DFT results

Within r2SCAN+rVV10 shifted to the HSE06 gap, C10H10O4 (P-1, No. 2) is found to have a refractive index n (λ → ∞) of 1.72, an electronic part of the relative permittivity (ε_el) of 2.95, a refractive index at 589 nm of 1.76, a static electronic birefringence of 0.378, a Δn at 589 nm of 0.424 and a V-number of 25.
Within r2SCAN+U shifted to the HSE06 gap, SrCaMnF6 (P312) is found to have a refractive index n (λ → ∞) of 1.45, an electronic part of the relative permittivity (ε_el) of 2.10, a refractive index at 589 nm of 1.46, a static electronic birefringence of 0.027, a Δn at 589 nm of 0.027 and a V-number of 85.